Simulation summary

crystal & system & functional & remark & lattice thermal conductivity at 300 K (1e17 defects/cm³) [W/(m K)] & lattice thermal conductivity at 300 K (1e18 defects/cm³) [W/(m K)] & lattice thermal conductivity at 300 K (1e19 defects/cm³) [W/(m K)] & lattice thermal conductivity at 300 K (1e20 defects/cm³) [W/(m K)] \\
\hline
cubic BAs & substitutional Hf on the B site, q = +1, Hf relaxed off-site, no electron–phonon scattering & HSE06 (partly with r2SCAN force constants) + T-matrix and Boltzmann transport & the same calculation in r2SCAN missed its lab check on dopants that give free carriers; from a small supercell, whose images affect the defect strongly & 1560 & 1140 & 371 & 86.3 \\